Calculated properties

## amorphous In-Ga-Zn oxide (In:Ga:Zn = 1:2:1), O atom (bonded to 2 In, 1 Ga and 1 Zn; 3.83 Å from the defect) at an O vacancy holding one H (charge -1; as H on metal; the missing O was bonded to 2 In and 1 Ga; nearest metals Ga at 1.6 Å, In at 1.9 Å, In at 2.3 Å, In at 3.2 Å and Zn at 3.3 Å)
HSE06 on r2SCAN geometries results
remark: such values missed their lab check; a learned potential made the glass; metals trap two of the electrons, and in HSE06 such forms are almost never as stable as charge +1
¹⁷O quadrupole coupling C_Q (eQV_zz/h): -3.78 MHz

## ferroelectric orthorhombic HfO₂, Ta interstitial, under the most favourable growth conditions for the dopant, Δμ_Ta = 0 eV relative to the elemental phase
r2SCAN with HSE06 band edges results
remark: a lower state may be missing; an unsure finite-size correction; not checked against measurements
charge-state +5 formation energy (EF at the VB maximum): -9.91 eV
charge-state +4 formation energy (EF at the VB maximum): -7.24 eV
formation energy ΔEf with the Fermi level at the center of the bandgap: 4.92 eV

## SiO₂(101) (α-cristobalite, single SiOH: 4.9 nm⁻²), C atom (bonded to 2 H, O and C; one of 4 alike) of intact adsorbed Hf(OEt)4, adsorbed at an areal density of 0.61/nm²
r2SCAN ΔSCF on r2SCAN+rVV10 geometries results
remark: not checked against measurements; at best metastable, as a reacted form is lower
core-level C 1s binding-energy shift (relative to C bonded to 2 H, O and C in gaseous Hf(OEt)4): -0.42 eV
initial-state part of the C 1s shift (relative to C bonded to 2 H, O and C in gaseous Hf(OEt)4): 0.36 eV
final-state (screening) part of the C 1s shift (relative to C bonded to 2 H, O and C in gaseous Hf(OEt)4): -0.78 eV

## hexagonal Ru (P6₃/mmc, no. 194), Al_Ru + C_i defect complex, 96-site cell, d_pair = 2.07 Å, 2 host neighbors in common, CN(C–Ru) = 5
DFT-r2SCAN results
d_min(C-Ru): 1.97 angstrom

## rhombohedral GaInZnO₄ (R3m, no. 160), substitutional Sn on the Ga site, ordered cell, q = +1, no phonon-electron scattering, n_def = 1e20 cm⁻³, isotropic average
r2SCAN + T-matrix and Boltzmann transport results
remark: this method missed its lab check on dopants that give free carriers; the real, disordered material conducts heat much less well
phonon thermal conductivity at 300 K with the defect's mass mismatch but unchanged force constants: 23.9 W/mK

## Mo, Li on a lattice site
DFT-PBEsol results
remark: this method missed its lab check
ΔEf at a hydrostatic volume change ΔV/V0 = -1.5%: -82 meV
ΔEf at a hydrostatic volume change ΔV/V0 = +1.5%: 68 meV
ΔEf at -2% biaxial strain in the (110) plane: -147 meV
ΔEf at +2% biaxial strain in the (110) plane: 76 meV
change in defect formation energy at -1% strain under uniaxial stress along [100]: -30 meV
change in defect formation energy at +1% strain under uniaxial stress along [100]: 19 meV

## α-Al₂O₃(0001) (hydroxylated, 15.3 μ-OH/nm²), ordered monolayer of the silanetriol C18H40O3Si (O-H* + R-Si(OH)3 → O-Si(OH)2R* + H2O, R = octadecyl)
optB88-vdW on rev-vdW-DF2 geometries results
remark: this kind of calculation missed its lab check; the silanes aren't cross-linked
packing density with the lower energy per molecule (3.41 vs. 5.11): 3.41 molecules/nm²

## Si (Fd-3m) with N on 3.12% of the Si sites (1.5×10²¹ cm⁻³), periodic array of neutral dopants, at the undoped r2SCAN lattice, site symmetry 3m, no spin-orbit coupling
HSE06 on r2SCAN geometries results
remark: not checked against measurements
calculated EC − EV of the undoped host: 1.142 eV

## S/Ni(111) with 6.4 S atoms nm⁻² adsorbed on the originally clean surface, reaction S(g) → S(surface), 0.62 nm² supercell
RPBE//r2SCAN+rVV10 results
remark: r2SCAN+rVV10 missed its lab check; its electronic state is in doubt
cumulative average reaction energy up to this coverage, starting from zero: -4.38 eV

## tetragonal WSi₂ (I4/mmm, no. 139), unsupported nanowire of diameter 0.8 nm with its axis along [100], made, 12 atoms per unit cell, composition W₄Si₈, T = 300 K, transport along the wire axis
RPBE on rescaled r2SCAN geometries results
remark: not checked against measurements
G_ball: 2.78 G₀
ballistic electrical conductance divided by cross-section area: 0.421 ×10¹⁵ S/m²
ratio of ballistic conductance per cross-sectional area to that of the bulk: 3.22
fraction of bulk conductivity at the same constant scattering time: 1.43

## CoSi₂(111) (bare, Si-Co-Si termination), O atom (bonded to C, and to Si and Co of the surface) of intact adsorbed HCHO, adsorbed at an areal density of 0.91/nm²
r2SCAN ΔSCF on r2SCAN+rVV10 geometries results
remark: its lab check passed, but had no case like this
O 1s core-level binding energy (CLBE, Fermi-level reference, aligned to one measured peak): 531.45 eV

## CH₃CH/Rh(111)
rev-vdW-DF2 results
remark: some starts fell apart, so it may be short-lived
nearest-neighbour C_ads–Rh_surf distance: 2.02 angstrom
nearest-neighbour H_ads–Rh_surf distance: 1.72 angstrom
longest intra-adsorbate C-H bond length: 1.25 angstrom
r(C–C) within the adsorbate: 1.51 angstrom